Formula	Theory	Remark	Mo-C distance in the transition state (breaking bond) [Å]	C-H distance in the transition state (forming bond) [Å]	Magnitude of the transition state's imaginary frequency (rigid slab) [cm-1]	Net Bader charge on the adsorbate in the transition state [e]	Zero-point correction to the forward barrier [eV]
the reaction MoO2(CH3)Cl* + H* → MoO2Cl* + CH4* on Mo(110)	rev-vdW-DF2	the saddle is only one stage's, and another may be higher; DFT didn't follow the whole path	2.25	1.54	877	-1.99	0.00